DFT results

HgMgTe₂ in P3m1, #156 by DFT-PBEsol => formation energy -0.47 eV atom⁻¹
CuAuBiSn2 in P3m1 by TM (remark: doubtful: the cell isn't fully relaxed) => density of states within about 0.2 eV of the Fermi energy 0.435 states/eV per atom